formula, space group, functional, energy of formation [eV/atom]
GdYIn2O6, "Cm, No. 8", PBE, -2.47